* 4H-SiC [P63mc], Cl on C's site, 4H polytype, charge +1, on the C site with 4 Si at 1.88 to 1.90 Å, atom: Cl with 4 Si at 2.25 to 2.62 Å, part of the defect: r2SCAN ΔSCF (remark: such values missed their lab check, which had only other elements; the ground state's spin is unsure) Cl 2p BE shift referenced to the chlorine-on-carbon defect with charge +3 -1.14 eV, initial-state component of the Cl 2p XPS chemical shift, referenced to chlorine substituting for carbon in the +3 charge state -1.17 eV, final-state contribution to the Cl 2p core-level shift relative to Cl on the C site in charge state +3 0.03 eV
* amorphous In-Ga-Zn oxide (In:Ga:Zn = 3:1:1), In atom (bonded to 6 O at 2.04 to 2.53 Å), defect-free, quenched sample 7: HSE06 on r2SCAN geometries (remark: such values missed their lab check, which had only other elements; a learned potential made the glass) ¹¹⁵In quadrupolar coupling constant C_Q -360 MHz
* bixbyite-structure In2O3(111) fluorinated to 3.4 F per nm², ligand transfer F* + HI → I* + HF, which hands I to a top In atom (originally bonded to 3 O and 3 F), surface unit cell of 1.78 nm²: ωB97M-V//r2SCAN+rVV10 (remark: not checked against measurements; the reagent may bind far more strongly at the surface's O) adsorption energy before reaction (negative if bound) -0.29 eV
* reaction of the F⁻ anion with Si(OH)F2–OSiH3 (model compound for SiO2) that cleaves the Si–O linkage in water, associative attack at 1 molar etchant, with 4 more water molecules included explicitly: ωB97M-V/SMD//B3LYP-D4 (remark: this method missed its lab check) ΔG(INT4) vs. separated reactants (adduct, 25 °C) 24.2 kJ mol⁻¹, free-energy difference at 25 °C (fifth transition state, with Si–O cleavage, minus separated reactants) 24.8 kJ mol⁻¹, relative Gibbs energy of the post-reaction complex (25 °C, separated reactants as zero) -10.1 kJ mol⁻¹
* β-Si3N4(0001) with 6.0 NH2 and 6.0 NH per nm², band of the free N-H stretch of hydrogen-bonded NH2 bonded to Si (the lower in wavenumber of 2 such; one mode per cell) at the reacting site after the step N-HfCl(NH2)2* + NH3 → N-Hf(NH2)3* + HCl (earlier: HfCl4 binds at N-H and loses Cl as HCl, then NH3 replaces the grafted group's Cl with NH2, releasing HCl (twice)), 1.5 nm² cell: r2SCAN+rVV10 (remark: the product may have lower forms) d_avg of the bonds involved in the stretching mode 1.015 Å, Cartesian spring constant between the bonded atoms along the internuclear axis 40.6 eV/Å²
* cubic gallium antimonide [F-43m], Ga-site Mg in the core of the 30° Ga-core Shockley partial, Burgers vector 1/6⟨112⟩, line along ⟨110⟩, glide plane (111), core structure: glide set, with its core atoms paired along the line, one defect per 17.3 Å of line: HSE06 on r2SCAN geometries (remark: the same calculation in r2SCAN missed its lab check in Si; includes the potential of a charged line, which depends on the cell; an electronic state is unsure) binding energy to the dislocation (positive = attractive) at a Fermi level 0.1 eV above the VBM 0.38 eV, binding energy to the dislocation (positive = attractive) at a Fermi level 0.69 eV above the VBM 0.22 eV
* initially bare Cu(100), then modified (added Cl: 3.9 per nm²), recoil ejection of Cu from the surface, kick along the outward normal to the Cu atom, which has 8 Cu-Cu and 1 Cu-Cl bonds to the surface and lies 1.69 Å below the highest atom, 1.01 nm² cell at 0 K, one trajectory after a recoil of 5.417 eV: r2SCAN molecular dynamics height of the Cu atom above its initial position at 137.19 fs 3.52 Å, height of the Cu atom above its initial position at 181.85 fs 4.03 Å
* cubic strontia [Fm-3m], (100) cleavage: DFT-r2SCAN (remark: this method missed its lab check; leaves out plastic flow and lattice trapping) lowest mode-I Griffith critical stress intensity KG among all crack-front directions 0.442 MPa m^0.5, highest mode-I Griffith critical stress intensity KG among all crack-front directions 0.443 MPa m^0.5
* amorphous InGaZnO4 surface carrying 6.9 × 10¹⁴ OH/cm², band of the rock of CH3 bonded to C (mixed with the C-C stretch of CH3 bonded to C; the 3rd highest in wavenumber of 3 such; 2 modes per cell) at the reacting site before the step O-H* + O-SiH2(NHtBu)* → (O)2SiH2* + tBuNH2 (earlier: SiH2(NHtBu)2 binds at O-H and loses NHtBu as tBuNH2), 1.2 nm² supercell: r2SCAN+rVV10 (remark: not checked against measurements; one small patch, and a learned potential made the glass) surface-normal component of the infrared intensity per cell 0.2 km/mol
* SiH3N(CH3)2* → N(CH3)2* + SiH3* on tetragonal WSi2(112) (Si-terminated) with 9.6 CO/nm² preadsorbed, 1.24 nm² surface supercell: rev-vdW-DF2 (remark: this method missed its lab check on clean surfaces' barriers; the surface itself rearranges; the layer rearranges into a lower form than its reference; an adsorbed state may be short-lived; the layer has a lower arrangement that the search missed; counts from the reactant's rearranged layer; the top may be too high, as its layer is in a higher form than the reactant's; the search may have missed a lower arrangement of the layer; may include a further rebuilding of the surface; the layer is metastable) activation barrier relative to the adsorbed reactant 1.27 eV
* B1 magnesia, pair made of a vacant Mg site and N on the O site, charge 0, spin 1/2, about Cs symmetry, nucleus: O with 5 Mg at 1.99 to 2.06 Å, 2.99 Å from the atom with the most spin: DFT-HSE06 (remark: this charge is never the stable one) a_iso(¹⁷O) -8.38 MHz, ¹⁷O anisotropic HFCC A_aniso (A∥ = A_iso + 2A_aniso) -3.88 MHz, CQ(¹⁷O) 1.22 MHz, EFG asymmetry (Vxx − Vyy)/Vzz 0.10, ∫(ρ↑ − ρ↓) dV over the atom's Voronoi cell 0.022 electrons, spin-up minus spin-down s occupation in the atom's PAW sphere 0.001 electrons
* Si4O5N2/Si(001) stack, Si atom (bonded to 1 H at 1.47 Å, 2 O at 1.65 to 1.67 Å and 1 N at 1.78 Å; bonded to the added H; 2.5 Å into the amorphous Si4O5N2 from the interface) at an O vacancy with added H (charge -1; 2.1 Å into the amorphous Si4O5N2 from the interface) in a stack: r2SCAN ΔSCF on HSE06 geometries (remark: atoms' shifts narrowly missed their lab check; one small model of the interface; the frozen core made Si's shifts 12% too large in test molecules) change in the same atom's Si 2p binding energy on introducing the defect -0.89 eV
* m-HfO2 (001) slab in vacuum (P21/c, 6 cation layers), 2×1 lateral cell (53 Å²), no adsorbates, 1 substitutional Y at Hf sites and 1 H_i, dopants in cation layer 1 from the surface: PBEsol on r2SCAN+rVV10 geometries (remark: the same calculation in r2SCAN+rVV10 missed its lab check) segregation energy relative to the middle of the film (negative = favorable) -1.880 eV per Y
* cleavage of hydrogen from surface-bound CH3CHCH2, with CH3CHCH and H both staying adsorbed, on NiAl(100) terminated by aluminum: harmonic transition-state theory on RPBE//rev-vdW-DF2 base-10 logarithm of the forward reaction rate constant in s⁻¹ at 200 °C 1.1, base-10 logarithm of the forward reaction rate constant in s⁻¹ at 300 °C 3.3, base-10 logarithm of the forward reaction rate constant in s⁻¹ at 400 °C 4.8, log10(k_rev/s⁻¹) at 300 °C, per site at unit coverages 4.6, log10 of the reactive sticking probability at 300 °C -5.7
* Ge [Fd-3m], ordered alloy with In on 1 of 16 Ge sites, neutral Ge15In cell of symmetry F-43m, in tension along [111], other stresses relaxed: DFT-r2SCAN ε_trans (⊥ load, ⊥ [1-10]) at ε_axial = +1% -0.2 %, ε_trans (⊥ load, ⊥ [1-10]) at ε_axial = +2.5% -0.5 %, ε_trans (⊥ load, ⊥ [1-10]) at ε_axial = +5% -0.9 %, ε_trans (⊥ load, ⊥ [1-10]) at ε_axial = +7.5% -1.3 %, ε_trans (⊥ load, ⊥ [1-10]) at ε_axial = +10% -1.5 %, ε_trans (⊥ load, ⊥ [1-10]) at ε_axial = +12.5% -1.8 %
* product complex of the gas-phase ligand exchange Co(acac)2 + AlH(CH3)2 → CoH(acac) + Al(acac)(CH3)2, quartet; acac: acetylacetonate: ωB97X-D3(BJ) ΔS with respect to the free reactants at 298 K and 1 bar -179.2 J/(mol K), Hirshfeld group charge Q of the atoms originating from the first reactant 0.17 e, fragment spin population of reactant 1 2.93
* Si dangling bond backed by two Si and one Ge near the SiO2/Si0.75Ge0.25(110) interface, with the Si0.75Ge0.25 strained to Si, 0.8 Å into the Si0.75Ge0.25 from interface 2, total charge +1, reaction: Si-H + H on an anion → bare Si + H2: DFT-r2SCAN (remark: one path at one site in one model; the H2 is bound to the site; the reactants have a lower arrangement; the same calculation in HSE06 missed its lab check) EIS relative to isolated DB⁰ + H2(g) + h⁺ at the Si0.75Ge0.25 VBM 0.13 eV
* clean Ir(111) single-crystal surface, ordered monolayer of the carboxylic acid C7H6O2 (R-COOH → RCOO* + ½ H2, R = phenyl), molecular coverage 3.93 nm⁻², 2 per periodic cell: optB88-vdW on rev-vdW-DF2 geometries (remark: not checked against measurements; noisy by about 0.05 eV) work function Φ of the uncoated substrate 5.77 eV
* t-HfO2 (101) slab in vacuum (P42/nmc, 6 cation layers), indexed on a 3.6 × 3.6 × 5.2 Å cell, with 2 H2O taken up on each face, doped with 1 La for Hf and 1 interstitial H per 45 Å² cell, dopants in the outermost cation layer at the face with the lower vacuum level before doping: PBEsol on r2SCAN+rVV10 geometries (remark: the same calculation in r2SCAN+rVV10 missed its lab check; includes the doped film's leaving its phase) dopant segregation energy (mid-film reference, negative when segregation is favored) -1.663 eV per La
* elementary step BHI2* + * → BHI* + I* on Mo(111): harmonic transition-state theory on rev-vdW-DF2 (remark: this method missed its lab check on barriers; the saddle is mainly another motion than the bond's breaking; a reactant or product has no intact minimum; further bonds break past the saddle) base-10 logarithm of the forward reaction rate constant in s⁻¹ at 200 °C 12.2, base-10 logarithm of the forward reaction rate constant in s⁻¹ at 300 °C 12.2, base-10 logarithm of the forward reaction rate constant in s⁻¹ at 400 °C 12.2, log10 of the reactive sticking probability at 300 °C 0.0
* cubic zinc telluride [F-43m], C on the Te site, 1E20 defects/cc, defect charge -2, free-carrier scattering off: PBEsol (partly with r2SCAN force constants) + T-matrix and Boltzmann transport (remark: the same calculation in r2SCAN missed its lab check on dopants that give free carriers; the defect's scattering is probably a little low) kL (T = 300 K, boundary scattering length 20 nm) 2.24 W/m·K, kL (T = 300 K, boundary scattering length 100 nm) 4.49 W/m·K, kL (T = 300 K, boundary scattering length 1000 nm) 9.25 W/m·K
* 6-layer stack of InSe in AbbA BccB CaaC AbbA BccB CaaC stacking, registry given bottom first, anions in caps: rev-vdW-DF2 (remark: not checked against measurements; sensitive to the choice of valence shells) binding energy per interface between layers 15.87 meV/Å^2
* amorphous multicomponent oxide with In, Ga and Zn cations in a mole ratio of 1:3:2, O atom (bonded to 1 In, 2 Ga and 1 Zn; 2.68 Å from the defect) at interstitial H (charge -1; as a hydroxyl; nearest metals Ga at 2.4 Å, Zn at 2.5 Å, In at 2.6 Å, Zn at 2.8 Å and Zn at 2.8 Å): DFT-r2SCAN (remark: such values missed their lab check; a learned potential made the glass; metals trap two of the electrons, and in HSE06 such forms are almost never as stable as charge +1) C_Q (e²qQ/h) of ¹⁷O -3.04 MHz, electric-field-gradient (EFG) asymmetry η 0.61
* amorphous InZnO_x (In/Zn = 1/2), O atom (bonded to 2 In and 2 Zn at 1.99 to 2.22 Å), pristine structure from quench run 5: HSE06 on r2SCAN geometries (remark: such values missed their lab check; a learned potential made the glass) C_Q (e²qQ/h) of ¹⁷O 2.66 MHz
* near-interface N_O in an a-Al2O3/a-InGaZnO4 stack, d = 1.8 Å from interface 2 into a-InGaZnO4, first shell 2 In / 2 Zn: HISS (remark: one site in one model; includes a wider rearrangement of the stack; not converged with the cell's size; an unsure charge correction; the same calculation in HSE06 missed its lab check) (+5/+4) charge transition level above the VBM of amorphous InGaZnO4 2.18 eV
* InGaZnO4 (R3m) with V on 11.1% of the Ga sites (1.4×10²¹ cm⁻³), crystal with Ga and Zn in separate layers, periodic array of neutral dopants, at the undoped r2SCAN lattice, site symmetry m, no spin-orbit coupling: HSE06 on r2SCAN geometries (remark: not checked against measurements; another form is close in energy, and other methods may prefer it) mean energy of the minority-spin V d level in the conduction band above the valence band edge 6.08 eV, minority-spin V d resonant band minimum in the conduction band relative to the VBM 5.97 eV, minority-spin V d CB-resonance top, E − E_VBM 6.33 eV, occupancy of the minority-spin V d level in the conduction band 0.0 %, share on V of the minority-spin V d level in the conduction band 67 %
* clean monoclinic ZrO2(001) slab, surface Zr atom (bonded to 5 O, and to O of the adsorbate; 1.2 Å below the adsorbate-free surface's top heavy atom; one of 2 alike) beside reacted MoO2Cl2 (split into ClMoO2 (on O and Zr) and Cl (on Zr)), surface coverage 0.93 nm⁻²: HSE06 ΔSCF on r2SCAN+rVV10 geometries (remark: its lab check passed, but had no case like this; the surface is metastable, as it has a lower form; its calibration, in a metal, may not carry over; other products may be lower; less sure for a transition metal in a compound) Zr 3d5/2 core-level binding energy (CLBE, from the surface's pre-adsorption vacuum level, aligned to one measured peak) 187.31 eV
* amorphous multicomponent oxide with In, Ga and Zn cations in a mole ratio of 5:1:6, O atom (bonded to 1 In and 3 Zn; 2.95 Å from the defect) at an O vacancy holding one H (charge -1; as H on metal; the missing O was bonded to 1 In, 1 Ga and 2 Zn; nearest metals Ga at 1.5 Å, Zn at 1.9 Å, In at 2.0 Å, Zn at 2.7 Å and Zn at 2.8 Å): DFT-r2SCAN (remark: such values missed their lab check; a learned potential made the glass; it may ionize in a larger cell; metals trap two of the electrons, and in HSE06 such forms are almost never as stable as charge +1) C_Q (e²qQ/h) of ¹⁷O -0.69 MHz, electric-field-gradient (EFG) asymmetry η 0.73
* HZO [Pc], pair made of Ga on the Hf site and F on the O site, polar orthorhombic phase, Hf and Zr in alternate (001) planes, charge -1, spin 1/2, on the O site with 2 Hf and 1 Zr at a mean 2.11 Å, about C1 symmetry, nucleus: Zr with 7 O at 2.01 to 2.30 Å, 3.45 Å from the atom with the most spin: DFT-HSE06 (remark: this charge is never the stable one; the isotropic part is numerically unsure by about 3 MHz; the isotropic part lacks core polarization) zirconium-91 principal hyperfine coupling (smallest in magnitude) -1.48 MHz, intermediate-magnitude principal value of the ⁹¹Zr hyperfine tensor -2.49 MHz, largest-magnitude principal value of the ⁹¹Zr hyperfine tensor -4.40 MHz
* hydroxylated (0001) slab of wurtzite ZnO (bridging OH: 5.6 nm⁻²), Ga atom (in C4H10Ga; bonded to 2 C, and to 2 O of the surface) of reacted GaEt3 (split into C4H10Ga (on O) and C2H5 (on Zn)), surface coverage 0.92 nm⁻²: r2SCAN on r2SCAN+rVV10 geometries (remark: the slab has an unscreened polarization field; other products may be lower) Bader charge on Ga in the ground state 1.51 e, Bader charge on Ga in the core-hole state, including the charge of the hole 1.82 e, core-hole-induced increase in the adsorbate's Bader electron count (overestimates CT) 0.27
* alpha-gallium(III) nitride, pair made of Cd on the Ga site and Cd on the Ga site, charge -1, spin 1/2, about Cs symmetry, nucleus: N with 3 Ga at 1.90 to 1.92 Å and 1 Cd at 2.17 Å, 3.32 Å from the atom with the most spin: DFT-HSE06 smallest-magnitude principal value of the ¹⁴N hyperfine tensor 2.26 MHz, ¹⁴N principal hyperfine coupling constant (middle by magnitude) 2.33 MHz, principal ¹⁴N hyperfine coupling constant of largest magnitude 19.8 MHz, core-polarization correction to the ¹⁴N Fermi-contact hyperfine coupling -5.92 MHz
* silver-doped HfO2, monoclinic P21/c polymorph, 6.25% cation-site substitution, 4.69% of O sites vacant as compensation, unstressed, disorder represented by a single Hf30Ag2O61 quasirandom cell: r2SCAN+rVV10 monoclinic angle 99.2 degrees, volume per cation 34.41 Å3